Computed values

## BaVNiP2 [I-4m2], (100) surface, 7.7 Å film
r2SCAN results
density of states within about 0.2 eV of the Fermi level: 0.403 states/eV per atom
spin polarisation near the Fermi level: 16.99 %
largest spin moment on one atom: 1.848 μB

## LaPtRhGe2, thin (100)-oriented layer, ~8 Å thick, indexed on the ordered crystal's axes
optB88-vdW results
density of states within about 0.2 eV of the Fermi level: 0.639 states/eV per atom

## CaLa2Pt2 [P4/mbm], (100) surface, 7.9 Å film
HISS+SOC results
density of states within about 0.2 eV of the Fermi level: 0.621 states/eV per atom

## NbNi2(10-10) slab [No. 194], 12.3 Å thin film
optB88-vdW results
density of states within about 0.2 eV of the Fermi level: 1.332 states/eV per atom

## TbPt2In [No. 194]
HISS results
density of states within about 0.2 eV of the Fermi level: 0.423 states/eV per atom
spin polarisation near the Fermi level: 5.22 %
largest spin moment on one atom: 6.071 μB

## PdCu4Zn5(110) slab [No. 123], 8.3 Å thin film
HSE06 results
remark: doubtful
density of states within about 0.2 eV of the Fermi level: 0.358 states/eV per atom

## Li2ZnSi [P63/mmc], (0001) surface, 8.1 Å film
LDA results
density of states within about 0.2 eV of the Fermi level: 0.105 states/eV per atom

## PtPd3Ni4(100) slab [No. 139], 3.8 Å thin film
r2SCAN+rVV10 results
density of states within about 0.2 eV of the Fermi level: 0.882 states/eV per atom
spin polarisation near the Fermi level: -63.82 %
largest spin moment on one atom: 1.131 μB